DFT results

With r2SCAN+rVV10, we obtain for Pd<sub>2</sub>PtS<sub>6</sub> (P2<sub>1</sub>/c, monoclinic) (no spin) a volume of 19.2 Å³ per atom.
With r2SCAN+U+V, we obtain for Cs<sub>2</sub>MgMnF<sub>6</sub> (P4/mmm, tetragonal) (element: Mn) a mean U by linear response in r2SCAN of 4.66 eV and a mean V to the ligands by linear response in r2SCAN of 1.61 eV.
With r2SCAN, we obtain for Na<sub>2</sub>MnBr<sub>2</sub>Cl<sub>2</sub> (Cmmm, orthorhombic) a magnetic moment of 0.00 μB per atom.
Calculations on Li5LaGe2 (R-3m) with r2SCAN+rVV10 yield a volume of 19.7 Å³ per atom.